Relaxed structures from a DFT study of these cases:
- triisobutylaluminium adsorbed on a full inhibitor layer of aniline (bound by aniline → C6H6N* + ½ H2; 1.9 per nm²) on bare Ru(0001)
- the reaction [C6H6N]* + Al(iBu)3 → iBu* + [C6H6N]Al(iBu)2* (Al(iBu)3 = triisobutylaluminium) at a full inhibitor layer of aniline (bound by aniline → C6H6N* + ½ H2; 1.9 per nm²) on bare Ru(0001)
- the reaction Al(iBu)3 → C12H26Al* + H* (by C-H scission; Al(iBu)3 = triisobutylaluminium) at a full inhibitor layer of aniline (bound by aniline → C6H6N* + ½ H2; 1.9 per nm²) on bare Ru(0001)
- the reaction Al(iBu)3 → Al(iBu)2* + iBu* (Al(iBu)3 = triisobutylaluminium) at a full inhibitor layer of aniline (bound by aniline → C6H6N* + ½ H2; 1.9 per nm²) on bare Ru(0001)
- triisobutylaluminium adsorbed on a full inhibitor layer of aniline (bound by aniline → C6H6N* + ½ H2; 1.9 per nm²), less one molecule per cell, on bare Ru(0001)
- the reaction Al(iBu)3 → Al(iBu)2* + iBu* (Al(iBu)3 = triisobutylaluminium) at a full inhibitor layer of aniline (bound by aniline → C6H6N* + ½ H2; 1.9 per nm²), less one molecule per cell, on bare Ru(0001)

They can include metastable forms and reference structures, such as a clean host or a free molecule. Learned potentials proposed many of the starting structures, and made any amorphous part.

A slab (AlC30H45N3Ru100), relaxed in r2SCAN+rVV10 with the first 50 atoms held:
179
Lattice="13.485 0 0 -6.7425 11.6784 0 0 0 27.5" pbc="T T F"
Ru 0 1.557 6
Ru 2.697 1.557 6
Ru 5.394 1.557 6
Ru 8.091 1.557 6
Ru 10.788 1.557 6
Ru -1.349 3.893 6
Ru 1.348 3.893 6
Ru 4.045 3.893 6
Ru 6.742 3.893 6
Ru 9.439 3.893 6
Ru -2.697 6.229 6
Ru 0 6.229 6
Ru 2.697 6.229 6
Ru 5.394 6.229 6
Ru 8.091 6.229 6
Ru -4.046 8.564 6
Ru -1.349 8.564 6
Ru 1.348 8.564 6
Ru 4.045 8.564 6
Ru 6.742 8.564 6
Ru -5.394 10.9 6
Ru -2.697 10.9 6
Ru 0 10.9 6
Ru 2.697 10.9 6
Ru 5.394 10.9 6
Ru 1.348 0.779 8.126
Ru 4.045 0.779 8.126
Ru 6.742 0.779 8.126
Ru 9.439 0.779 8.126
Ru 12.136 0.779 8.126
Ru 0 3.114 8.126
Ru 2.697 3.114 8.126
Ru 5.394 3.114 8.126
Ru 8.091 3.114 8.126
Ru 10.788 3.114 8.126
Ru -1.349 5.45 8.126
Ru 1.348 5.45 8.126
Ru 4.045 5.45 8.126
Ru 6.742 5.45 8.126
Ru 9.439 5.45 8.126
Ru -2.697 7.786 8.126
Ru 0 7.786 8.126
Ru 2.697 7.786 8.126
Ru 5.394 7.786 8.126
Ru 8.091 7.786 8.126
Ru -4.046 10.121 8.126
Ru -1.349 10.121 8.126
Ru 1.348 10.121 8.126
Ru 4.045 10.121 8.126
Ru 6.742 10.121 8.126
Ru 2.693 1.558 10.249
Ru -1.35 3.895 10.224
Ru 1.343 3.901 10.25
Ru 4.054 3.889 10.244
Ru 6.743 3.877 10.243
Ru 9.442 3.898 10.243
Ru 5.393 6.222 10.221
Ru -1.348 8.557 10.237
Ru 1.337 8.559 10.246
Ru 4.045 8.579 10.247
Ru 6.747 8.56 10.24
Ru -5.386 10.904 10.247
Ru -2.697 10.907 10.227
Ru 5.405 10.895 10.243
Ru 5.393 1.547 10.272
Ru -0.005 1.553 10.258
Ru 8.093 1.55 10.261
Ru 10.797 1.55 10.252
Ru -2.708 6.231 10.262
Ru 0 6.217 10.267
Ru 2.691 6.227 10.265
Ru 8.085 6.23 10.263
Ru -4.049 8.561 10.255
Ru -0.003 10.908 10.265
Ru 2.716 10.905 10.26
Ru 12.155 0.745 12.313
Ru 1.355 0.779 12.298
Ru 9.443 0.8 12.308
Ru 0.025 3.089 12.308
Ru 2.709 3.121 12.268
Ru 5.415 3.122 12.299
Ru 8.11 3.095 12.268
Ru 10.782 3.109 12.326
Ru 4.045 5.443 12.332
Ru 6.78 5.39 12.333
Ru -1.37 5.504 12.348
Ru 9.449 5.455 12.294
Ru -2.695 7.793 12.283
Ru 0.004 7.795 12.274
Ru 2.672 7.78 12.263
Ru 5.395 7.785 12.282
Ru 8.085 7.79 12.343
Ru -4.061 10.111 12.327
Ru -1.341 10.092 12.298
Ru 1.392 10.098 12.303
Ru 6.728 10.138 12.295
Ru 4.025 0.829 12.365
Ru 6.759 0.806 12.36
Ru 1.363 5.452 12.357
Ru 3.977 10.127 12.423
H 5.362 10.864 13.384
C 2.825 9.85 14.245
H 1.663 9.868 14.155
H 9.266 0.79 14.348
C 2.847 0.177 14.436
C -0.027 3.305 14.449
C 5.733 4.632 14.374
C -2.463 4.818 14.418
C 0.026 4.757 14.444
C 4.29 6.611 14.449
C 6.763 6.907 14.418
C 5.439 7.493 14.408
C -2.923 9.596 14.409
C -1.587 10.157 14.428
H 0.468 11.327 14.443
C -1.437 11.594 14.445
N 6.585 0.455 14.545
C 4.154 0.774 14.513
C -1.305 2.649 14.456
C 10.954 3.381 14.477
C 4.414 5.2 14.477
N 1.244 5.364 14.495
C -1.211 5.509 14.493
C 6.898 5.469 14.459
N 7.854 7.729 14.466
H 2.947 8.796 14.537
C -4.075 10.428 14.483
H 5.861 3.581 14.646
H 1.995 0.793 14.73
H 10.125 5.369 14.707
H -3.03 8.555 14.715
H 12.147 1.602 14.753
H 1.121 6.341 14.766
H 3.344 7.012 14.794
H 8.659 7.191 14.788
H 5.356 8.478 14.846
H -5.007 10.008 14.843
H 4.277 1.765 14.936
H 0.828 2.802 14.889
H 10.069 2.927 14.903
H 3.588 4.614 14.862
H 7.824 5.06 14.85
H -1.173 6.519 14.892
H -0.804 9.583 14.915
C 9.364 0.471 15.427
H 5.216 10.882 15.443
C 3.045 10.683 15.535
H 10.16 1.106 15.827
H 7.479 3.5 15.964
C 4.442 10.53 16.13
Al 7.561 0.957 16.219
H 2.378 10.198 16.266
H 4.66 9.493 16.399
H 4.818 3.456 16.718
C 7.578 2.842 16.836
H 4.505 11.118 17.049
H 0.359 10.247 17.087
H 8.609 3.023 17.182
H 6.417 5.381 17.281
H -1.047 11.238 17.333
C 0.049 11.248 17.435
H 5.041 1.876 17.489
C 5.16 2.953 17.628
C 6.611 3.322 17.93
C 6.727 4.827 18.175
H 4.492 3.263 18.436
H 7.758 5.111 18.401
H 9.095 0.62 18.597
H 2.404 10.536 18.723
H 6.889 2.812 18.861
C 0.409 11.359 18.922
H 6.095 5.156 19.004
C 1.922 11.437 19.118
H 6.718 0.613 19.308
H 0.255 9.255 19.405
H -1.253 10.147 19.623
C -0.169 10.206 19.742
H 2.191 11.52 20.174
H 0.052 10.312 20.808

A slab (AlC30H45N3Ru100), relaxed in r2SCAN+rVV10 with the first 50 atoms held:
179
Lattice="13.485 0 0 -6.7425 11.6784 0 0 0 27.5" pbc="T T F"
Ru 0 1.557 6
Ru 2.697 1.557 6
Ru 5.394 1.557 6
Ru 8.091 1.557 6
Ru 10.788 1.557 6
Ru -1.349 3.893 6
Ru 1.348 3.893 6
Ru 4.045 3.893 6
Ru 6.742 3.893 6
Ru 9.439 3.893 6
Ru -2.697 6.229 6
Ru 0 6.229 6
Ru 2.697 6.229 6
Ru 5.394 6.229 6
Ru 8.091 6.229 6
Ru -4.046 8.564 6
Ru -1.349 8.564 6
Ru 1.348 8.564 6
Ru 4.045 8.564 6
Ru 6.742 8.564 6
Ru -5.394 10.9 6
Ru -2.697 10.9 6
Ru 0 10.9 6
Ru 2.697 10.9 6
Ru 5.394 10.9 6
Ru 1.348 0.779 8.126
Ru 4.045 0.779 8.126
Ru 6.742 0.779 8.126
Ru 9.439 0.779 8.126
Ru 12.136 0.779 8.126
Ru 0 3.114 8.126
Ru 2.697 3.114 8.126
Ru 5.394 3.114 8.126
Ru 8.091 3.114 8.126
Ru 10.788 3.114 8.126
Ru -1.349 5.45 8.126
Ru 1.348 5.45 8.126
Ru 4.045 5.45 8.126
Ru 6.742 5.45 8.126
Ru 9.439 5.45 8.126
Ru -2.697 7.786 8.126
Ru 0 7.786 8.126
Ru 2.697 7.786 8.126
Ru 5.394 7.786 8.126
Ru 8.091 7.786 8.126
Ru -4.046 10.121 8.126
Ru -1.349 10.121 8.126
Ru 1.348 10.121 8.126
Ru 4.045 10.121 8.126
Ru 6.742 10.121 8.126
Ru 2.695 1.557 10.246
Ru -1.345 3.893 10.236
Ru 1.348 3.898 10.248
Ru 4.055 3.888 10.248
Ru 9.44 3.887 10.244
Ru 5.397 6.227 10.219
Ru -1.346 8.557 10.233
Ru 4.044 8.563 10.248
Ru 6.748 8.559 10.246
Ru -5.392 10.907 10.243
Ru -2.701 10.913 10.224
Ru 0.01 10.913 10.24
Ru 5.396 1.545 10.28
Ru 8.108 1.549 10.272
Ru 0 1.556 10.267
Ru 10.792 1.552 10.262
Ru 6.746 3.873 10.25
Ru -2.702 6.229 10.258
Ru 0.004 6.213 10.259
Ru 2.7 6.229 10.253
Ru 8.085 6.229 10.264
Ru -4.048 8.563 10.254
Ru 1.35 8.566 10.25
Ru 2.704 10.919 10.262
Ru 5.399 10.9 10.256
Ru 12.18 0.729 12.297
Ru 1.352 0.77 12.308
Ru 2.709 3.125 12.273
Ru 5.421 3.111 12.305
Ru 8.114 3.091 12.282
Ru 10.793 3.12 12.327
Ru 4.055 5.436 12.312
Ru 6.785 5.389 12.32
Ru 9.451 5.448 12.286
Ru -1.371 5.513 12.35
Ru -2.701 7.798 12.273
Ru 0.027 7.819 12.27
Ru 2.669 7.829 12.285
Ru 5.397 7.813 12.311
Ru 8.104 7.779 12.344
Ru -4.055 10.101 12.344
Ru -1.348 10.091 12.272
Ru 1.385 10.066 12.27
Ru 4.055 10.128 12.287
Ru 6.726 10.154 12.28
Ru 9.476 0.739 12.424
Ru 4.027 0.828 12.377
Ru 6.769 0.792 12.363
Ru 0.036 3.101 12.352
Ru 1.382 5.492 12.35
C 2.784 0.25 14.445
C 11.154 3.396 14.445
C -2.37 4.837 14.416
C 5.603 4.76 14.362
C 6.845 5.474 14.449
C 4.345 6.868 14.439
C 6.834 6.918 14.425
C 5.569 7.618 14.439
C -3.136 9.599 14.397
C -1.765 10.078 14.383
H 0.323 11.05 14.352
C -1.533 11.495 14.439
C 4.131 0.755 14.531
C -1.035 2.765 14.463
C 0.173 3.514 14.479
C 0.113 4.964 14.457
C 4.34 5.439 14.461
C -1.177 5.62 14.495
N 1.285 5.639 14.501
N 7.979 7.655 14.482
C -4.224 10.512 14.487
N 6.543 0.235 14.562
H 5.632 3.693 14.604
C 9.453 0.486 14.658
H 10.175 5.313 14.7
H 1.11 6.629 14.685
H 8.751 7.037 14.733
H 3.433 7.381 14.742
H -3.307 8.583 14.741
H 1.988 11.348 14.747
H 11.579 0.232 14.833
H 1.979 0.917 14.756
H -0.973 1.736 14.784
H 7.728 4.978 14.838
H 3.828 9.718 14.776
H -5.183 10.155 14.844
H 9.045 1.487 14.893
H 10.328 2.896 14.93
H 1.077 3.084 14.898
H 3.466 4.934 14.853
H -1.216 6.641 14.866
H 5.593 8.61 14.864
H -1.018 9.451 14.856
H 4.323 1.736 14.953
C 10.695 0.081 15.469
C 3.91 10.261 15.729
H 7.687 3.329 15.943
Al 7.481 0.777 16.131
H 0.479 9.35 16.228
H 4.808 9.923 16.251
H 3.04 9.984 16.328
H 10.965 1.924 16.627
H 5.289 3.157 16.555
C 7.379 2.643 16.741
C 10.913 0.846 16.776
H -1.727 10.401 17.004
H 6.528 5.247 17.13
H 11.851 0.531 17.244
C 6.048 3.134 17.348
H -1.649 8.658 17.274
C 0.305 9.637 17.278
H 10.115 0.65 17.495
H 8.159 2.744 17.514
C -1.198 9.616 17.549
C 0.871 11.046 17.522
H 1.93 10.959 17.791
C 6.176 4.554 17.897
H 2.069 8.536 17.93
H 5.284 1.205 18.037
H 0.579 7.585 17.967
C 0.998 8.581 18.14
H 5.218 4.925 18.272
C 5.524 2.196 18.433
H 0.404 11.453 18.429
H -1.378 9.776 18.616
H 6.893 4.575 18.722
H 4.616 2.597 18.89
H 6.268 2.065 19.225
H 0.876 8.819 19.2

A slab (AlC30H45N3Ru100), relaxed in r2SCAN+rVV10 with the first 50 atoms held:
179
Lattice="13.485 0 0 -6.7425 11.6784 0 0 0 27.5" pbc="T T F"
Ru 0 1.557 6
Ru 2.697 1.557 6
Ru 5.394 1.557 6
Ru 8.091 1.557 6
Ru 10.788 1.557 6
Ru -1.349 3.893 6
Ru 1.348 3.893 6
Ru 4.045 3.893 6
Ru 6.742 3.893 6
Ru 9.439 3.893 6
Ru -2.697 6.229 6
Ru 0 6.229 6
Ru 2.697 6.229 6
Ru 5.394 6.229 6
Ru 8.091 6.229 6
Ru -4.046 8.564 6
Ru -1.349 8.564 6
Ru 1.348 8.564 6
Ru 4.045 8.564 6
Ru 6.742 8.564 6
Ru -5.394 10.9 6
Ru -2.697 10.9 6
Ru 0 10.9 6
Ru 2.697 10.9 6
Ru 5.394 10.9 6
Ru 1.348 0.779 8.126
Ru 4.045 0.779 8.126
Ru 6.742 0.779 8.126
Ru 9.439 0.779 8.126
Ru 12.136 0.779 8.126
Ru 0 3.114 8.126
Ru 2.697 3.114 8.126
Ru 5.394 3.114 8.126
Ru 8.091 3.114 8.126
Ru 10.788 3.114 8.126
Ru -1.349 5.45 8.126
Ru 1.348 5.45 8.126
Ru 4.045 5.45 8.126
Ru 6.742 5.45 8.126
Ru 9.439 5.45 8.126
Ru -2.697 7.786 8.126
Ru 0 7.786 8.126
Ru 2.697 7.786 8.126
Ru 5.394 7.786 8.126
Ru 8.091 7.786 8.126
Ru -4.046 10.121 8.126
Ru -1.349 10.121 8.126
Ru 1.348 10.121 8.126
Ru 4.045 10.121 8.126
Ru 6.742 10.121 8.126
Ru 2.695 1.557 10.245
Ru -1.346 3.894 10.233
Ru 1.348 3.898 10.248
Ru 4.055 3.888 10.247
Ru 9.44 3.887 10.246
Ru 5.397 6.225 10.22
Ru -1.346 8.556 10.234
Ru 4.044 8.563 10.248
Ru 6.749 8.559 10.245
Ru -5.391 10.907 10.243
Ru -2.7 10.913 10.224
Ru 0.009 10.913 10.24
Ru 5.397 1.546 10.28
Ru 8.109 1.549 10.272
Ru 0 1.555 10.266
Ru 10.793 1.551 10.261
Ru 6.746 3.873 10.251
Ru -2.703 6.229 10.258
Ru 0.004 6.214 10.26
Ru 2.701 6.228 10.255
Ru 8.084 6.229 10.267
Ru -4.047 8.563 10.255
Ru 1.35 8.564 10.251
Ru 2.704 10.919 10.26
Ru 5.4 10.9 10.255
Ru 12.181 0.727 12.297
Ru 1.354 0.772 12.307
Ru 0.036 3.102 12.344
Ru 2.708 3.124 12.272
Ru 5.42 3.111 12.304
Ru 8.11 3.094 12.285
Ru 10.79 3.119 12.324
Ru 4.054 5.435 12.314
Ru 6.782 5.393 12.323
Ru 9.45 5.448 12.289
Ru -2.701 7.798 12.274
Ru 0.028 7.817 12.272
Ru 2.669 7.829 12.289
Ru 5.394 7.818 12.31
Ru 8.103 7.782 12.345
Ru -4.052 10.103 12.345
Ru -1.344 10.09 12.274
Ru 1.386 10.064 12.27
Ru 4.056 10.129 12.283
Ru 6.727 10.155 12.279
Ru 9.483 0.732 12.418
Ru 4.029 0.827 12.376
Ru 6.771 0.793 12.363
Ru -1.373 5.512 12.35
Ru 1.38 5.486 12.35
C 2.801 0.251 14.443
C -1.097 2.744 14.435
C 11.106 3.401 14.442
C -2.395 4.841 14.414
C 5.565 4.805 14.382
C 4.326 6.923 14.428
C 6.814 6.953 14.426
C 5.556 7.664 14.438
C -3.115 9.603 14.398
C -1.745 10.084 14.389
H 0.336 11.056 14.361
C -1.515 11.503 14.443
C 4.147 0.759 14.528
C 0.127 3.474 14.469
C 0.089 4.926 14.453
C 4.309 5.494 14.463
C 6.813 5.509 14.456
C -1.189 5.604 14.495
N 1.27 5.587 14.499
N 7.967 7.679 14.483
C -4.205 10.512 14.489
N 6.561 0.245 14.56
H 5.574 3.741 14.636
C 9.484 0.447 14.656
H 12.429 1.708 14.744
H 10.157 5.331 14.701
H 1.107 6.576 14.698
H 8.73 7.054 14.742
H 3.414 7.442 14.721
H -3.283 8.585 14.739
H 1.993 11.331 14.719
H 1.994 0.917 14.751
H 9.105 1.465 14.841
H 3.425 4.999 14.849
H -5.162 10.154 14.848
H 11.597 0.085 14.87
H 4.334 1.742 14.945
H 10.275 2.915 14.932
H 1.016 3.028 14.903
H 7.689 5.015 14.862
H -1.21 6.624 14.87
H 5.584 8.662 14.851
H -0.997 9.46 14.866
H 3.685 9.634 14.892
C 10.696 0.009 15.496
H 7.286 3.316 15.706
C 3.81 10.206 15.821
Al 7.551 0.827 16.091
H 0.42 9.445 16.383
H 4.681 9.826 16.358
H 2.925 10.024 16.435
H 11.047 1.877 16.595
C 7.605 2.727 16.572
C 10.938 0.809 16.778
H 8.647 3.026 16.754
H 4.849 3.269 16.773
H -1.797 10.577 16.998
H 11.853 0.462 17.266
H 6.447 5.199 17.277
H 5.177 1.65 17.413
H -1.762 8.847 17.354
C 0.205 9.796 17.406
H 10.123 0.678 17.492
C 5.292 2.721 17.611
C -1.309 9.81 17.605
C 0.781 11.211 17.59
C 6.755 3.118 17.794
H 1.808 11.135 17.966
C 6.858 4.611 18.104
H 7.899 4.913 18.243
H 0.42 7.788 18.23
H 1.923 8.719 18.2
H 6.981 0.022 18.413
C 0.844 8.788 18.36
H 4.7 2.953 18.5
H 7.141 2.567 18.663
H -1.537 10.025 18.653
H 6.304 4.874 19.009
H 0.679 9.093 19.397

A slab (AlC24H39N2Ru100), relaxed in r2SCAN+rVV10 with the first 50 atoms held:
166
Lattice="13.485 0 0 -6.7425 11.6784 0 0 0 27.5" pbc="T T F"
Ru 0 1.557 6
Ru 2.697 1.557 6
Ru 5.394 1.557 6
Ru 8.091 1.557 6
Ru 10.788 1.557 6
Ru -1.349 3.893 6
Ru 1.348 3.893 6
Ru 4.045 3.893 6
Ru 6.742 3.893 6
Ru 9.439 3.893 6
Ru -2.697 6.229 6
Ru 0 6.229 6
Ru 2.697 6.229 6
Ru 5.394 6.229 6
Ru 8.091 6.229 6
Ru -4.046 8.564 6
Ru -1.349 8.564 6
Ru 1.348 8.564 6
Ru 4.045 8.564 6
Ru 6.742 8.564 6
Ru -5.394 10.9 6
Ru -2.697 10.9 6
Ru 0 10.9 6
Ru 2.697 10.9 6
Ru 5.394 10.9 6
Ru 1.348 0.779 8.126
Ru 4.045 0.779 8.126
Ru 6.742 0.779 8.126
Ru 9.439 0.779 8.126
Ru 12.136 0.779 8.126
Ru 0 3.114 8.126
Ru 2.697 3.114 8.126
Ru 5.394 3.114 8.126
Ru 8.091 3.114 8.126
Ru 10.788 3.114 8.126
Ru -1.349 5.45 8.126
Ru 1.348 5.45 8.126
Ru 4.045 5.45 8.126
Ru 6.742 5.45 8.126
Ru 9.439 5.45 8.126
Ru -2.697 7.786 8.126
Ru 0 7.786 8.126
Ru 2.697 7.786 8.126
Ru 5.394 7.786 8.126
Ru 8.091 7.786 8.126
Ru -4.046 10.121 8.126
Ru -1.349 10.121 8.126
Ru 1.348 10.121 8.126
Ru 4.045 10.121 8.126
Ru 6.742 10.121 8.126
Ru 2.685 1.561 10.246
Ru 1.354 3.901 10.221
Ru 4.052 3.89 10.244
Ru 2.699 6.232 10.249
Ru 5.391 6.226 10.222
Ru -1.348 8.555 10.247
Ru 4.038 8.565 10.243
Ru -5.394 10.907 10.244
Ru -2.695 10.902 10.226
Ru 5.394 10.905 10.248
Ru -0.011 1.563 10.273
Ru 5.395 1.551 10.263
Ru 8.099 1.551 10.256
Ru 10.799 1.56 10.276
Ru -1.348 3.884 10.268
Ru 6.744 3.882 10.252
Ru 9.448 3.898 10.257
Ru -2.698 6.228 10.26
Ru 0.003 6.221 10.258
Ru 8.087 6.231 10.271
Ru -4.044 8.56 10.261
Ru 1.345 8.562 10.25
Ru 6.747 8.56 10.254
Ru -0.007 10.904 10.259
Ru 2.699 10.912 10.251
Ru 9.44 0.745 12.283
Ru 1.345 0.817 12.29
Ru 4.024 0.83 12.332
Ru 0.05 3.135 12.315
Ru 2.664 3.134 12.268
Ru 5.397 3.115 12.295
Ru 8.102 3.106 12.272
Ru 1.321 5.447 12.29
Ru 4.021 5.433 12.34
Ru 6.768 5.414 12.333
Ru -1.329 5.476 12.303
Ru 9.475 5.461 12.291
Ru -2.665 7.739 12.302
Ru 0.03 7.741 12.295
Ru 2.649 7.814 12.31
Ru 5.376 7.823 12.302
Ru -4.048 10.132 12.316
Ru -1.319 10.079 12.335
Ru 1.386 10.095 12.279
Ru 4.013 10.128 12.277
Ru 6.744 10.128 12.273
Ru 12.145 0.734 12.405
Ru 6.781 0.793 12.357
Ru 10.776 3.139 12.402
Ru 8.106 7.79 12.363
H 9.535 3.364 14.239
H 5.662 10.993 14.234
C 5.496 0.022 14.447
C 3.003 0.072 14.421
C 5.476 4.853 14.443
C 4.241 6.979 14.401
C 6.735 7.008 14.432
C 5.473 7.72 14.43
C -2.576 9.588 14.434
N 6.659 0.73 14.496
C 4.252 0.769 14.461
Al -1.268 2.322 14.457
C 4.222 5.548 14.487
C 6.727 5.558 14.479
N 7.883 7.744 14.488
C -1.302 10.249 14.485
C -3.812 10.316 14.464
H 2.113 0.638 14.697
H 5.495 3.799 14.731
H 3.327 7.511 14.676
H -2.604 8.529 14.699
H 7.43 0.118 14.764
C 12.431 0.257 14.823
H 0.929 3.52 14.819
H 8.654 7.158 14.804
H 4.295 1.77 14.874
C 10.298 2.911 14.918
H 3.354 5.058 14.913
H 7.596 5.059 14.889
H 5.486 8.717 14.854
H -0.444 9.715 14.882
H -4.695 9.824 14.858
H 2.942 11.562 14.952
H -0.005 0.341 15.132
H 9.743 5.575 15.066
H 9.846 1.943 15.165
H -2.01 5.437 15.257
H 3.677 10.006 15.264
C 0.162 3.227 15.554
C 3.495 10.993 15.706
C -2.959 5.275 15.776
H -0.236 4.19 15.904
H 2.872 3.086 16.06
C 4.806 11.672 16.071
C 10.334 3.819 16.166
H 8.171 3.83 16.431
H 1.056 1.471 16.467
H 11.297 0.944 16.566
H -3.004 5.94 16.642
H 2.856 10.858 16.583
C 0.883 2.526 16.719
H 5.875 9.874 16.656
H 11.188 3.538 16.795
C 2.256 3.153 16.962
C 9.074 3.613 17.008
C 5.583 10.835 17.089
H 2.152 4.213 17.214
H 8.997 2.575 17.342
H 6.495 11.346 17.405
H 2.795 2.659 17.776
H -0.911 2.079 17.881
H 9.078 4.256 17.892
C 0.061 2.561 18.004
H 4.979 10.638 17.979
H -0.12 3.597 18.307
H 0.581 2.059 18.823

A slab (AlC24H39N2Ru100), relaxed in r2SCAN+rVV10 with the first 50 atoms held:
166
Lattice="13.485 0 0 -6.7425 11.6784 0 0 0 27.5" pbc="T T F"
Ru 0 1.557 6
Ru 2.697 1.557 6
Ru 5.394 1.557 6
Ru 8.091 1.557 6
Ru 10.788 1.557 6
Ru -1.349 3.893 6
Ru 1.348 3.893 6
Ru 4.045 3.893 6
Ru 6.742 3.893 6
Ru 9.439 3.893 6
Ru -2.697 6.229 6
Ru 0 6.229 6
Ru 2.697 6.229 6
Ru 5.394 6.229 6
Ru 8.091 6.229 6
Ru -4.046 8.564 6
Ru -1.349 8.564 6
Ru 1.348 8.564 6
Ru 4.045 8.564 6
Ru 6.742 8.564 6
Ru -5.394 10.9 6
Ru -2.697 10.9 6
Ru 0 10.9 6
Ru 2.697 10.9 6
Ru 5.394 10.9 6
Ru 1.348 0.779 8.126
Ru 4.045 0.779 8.126
Ru 6.742 0.779 8.126
Ru 9.439 0.779 8.126
Ru 12.136 0.779 8.126
Ru 0 3.114 8.126
Ru 2.697 3.114 8.126
Ru 5.394 3.114 8.126
Ru 8.091 3.114 8.126
Ru 10.788 3.114 8.126
Ru -1.349 5.45 8.126
Ru 1.348 5.45 8.126
Ru 4.045 5.45 8.126
Ru 6.742 5.45 8.126
Ru 9.439 5.45 8.126
Ru -2.697 7.786 8.126
Ru 0 7.786 8.126
Ru 2.697 7.786 8.126
Ru 5.394 7.786 8.126
Ru 8.091 7.786 8.126
Ru -4.046 10.121 8.126
Ru -1.349 10.121 8.126
Ru 1.348 10.121 8.126
Ru 4.045 10.121 8.126
Ru 6.742 10.121 8.126
Ru -0.019 1.565 10.24
Ru 10.788 1.564 10.228
Ru -1.341 3.89 10.238
Ru 1.348 3.9 10.237
Ru 6.746 3.88 10.245
Ru -2.706 6.232 10.243
Ru 0.014 6.225 10.244
Ru 5.393 6.227 10.229
Ru -1.346 8.554 10.248
Ru -5.383 10.897 10.244
Ru -2.695 10.906 10.236
Ru 5.388 10.911 10.243
Ru 5.397 1.548 10.268
Ru 2.694 1.561 10.268
Ru 8.096 1.552 10.261
Ru 4.055 3.891 10.251
Ru 9.442 3.899 10.259
Ru 2.701 6.234 10.256
Ru 8.089 6.234 10.269
Ru -4.049 8.566 10.268
Ru 1.352 8.567 10.251
Ru 4.043 8.56 10.25
Ru 6.747 8.554 10.266
Ru -0.001 10.907 10.256
Ru 2.702 10.91 10.25
Ru 1.323 0.839 12.284
Ru 9.484 0.782 12.287
Ru 0.022 3.13 12.312
Ru 2.666 3.134 12.284
Ru 5.409 3.114 12.298
Ru 8.151 3.094 12.283
Ru 10.811 3.109 12.309
Ru 1.318 5.429 12.317
Ru 4.032 5.433 12.336
Ru 6.783 5.395 12.336
Ru 9.491 5.422 12.296
Ru -1.348 5.491 12.288
Ru -2.662 7.739 12.303
Ru 0.04 7.74 12.289
Ru 2.654 7.814 12.308
Ru 5.385 7.807 12.324
Ru -4.025 10.136 12.325
Ru -1.306 10.07 12.334
Ru 1.394 10.097 12.276
Ru 4.009 10.129 12.289
Ru 6.716 10.148 12.284
Ru 12.169 0.736 12.356
Ru 4.042 0.824 12.362
Ru 6.804 0.784 12.353
Ru 8.113 7.789 12.367
C 6.334 11.658 14.138
H 6.665 10.549 14.165
H 0.552 0.518 14.304
C 5.601 4.775 14.416
C 4.317 6.876 14.441
C 6.812 6.954 14.443
C -2.477 9.561 14.417
C 3.155 0.066 14.507
C 4.408 0.735 14.498
N 6.804 0.665 14.492
Al -0.662 4.461 14.522
C 4.33 5.446 14.476
C 6.829 5.507 14.479
C 5.534 7.644 14.451
N 7.955 7.696 14.497
C -1.193 10.198 14.484
C -3.703 10.314 14.478
C -1.105 11.648 14.457
H 7.587 0.051 14.719
H 5.641 3.718 14.692
H 3.397 7.381 14.74
H -2.524 8.498 14.667
H 2.308 0.649 14.844
H 8.736 7.096 14.767
H 10.257 0.233 14.857
H 4.477 1.735 14.912
H 3.485 4.922 14.902
H 7.716 5.016 14.858
H 9.737 4.956 14.946
H 5.526 8.632 14.894
H -0.339 9.64 14.857
H -4.58 9.83 14.896
H 10.889 2.804 15.044
H 4.113 10.264 15.048
H 1.617 5.575 15.12
C 12.331 0.134 15.484
C 4.164 11.278 15.471
H 2.522 3.138 15.614
C 11.309 3.671 15.581
H 12.281 1.211 15.675
C 0.744 5.252 15.706
H 0.913 2.457 15.797
C 10.155 4.62 15.918
H 8.64 3.07 16.1
H 0.327 6.185 16.115
H -2.154 6.443 16.056
C 1.704 2.996 16.331
H -1.771 3.268 16.524
H 6.484 10.083 16.458
H 3.752 11.237 16.483
C 6.408 11.166 16.604
H -6.06 11.566 16.633
C 9.055 3.894 16.691
C -2.857 5.863 16.663
C 1.197 4.34 16.855
H -3.692 6.517 16.932
H 8.235 4.562 16.975
H 2.069 2.356 17.138
H 3.16 5.216 17.172
H 0.32 4.133 17.483
H 9.466 3.467 17.61
H -2.342 5.586 17.588
H 5.948 11.343 17.578
C 2.25 5.005 17.742
H 1.88 5.955 18.136
H 2.526 4.369 18.588
